First-principles data

formula & case & method & Wiberg bond order from Au to the ligand's ring N & lowest Wiberg bond order from Au to water & highest Wiberg bond order from Au to water \\
\hline
[Au(C$_2$H$_3$N$_3$)$_2$(H$_2$O)$_2$]³⁺ complex in water & square planar, singlet, ligand bound by 2 ring N, protonated at ring N ×2; ligand, in any protonation state: 1,2,4-triazole & ωB97M-V/SMD//B3LYP-D4 with no outer waters & 0.50 & 0.32 & 0.34 \\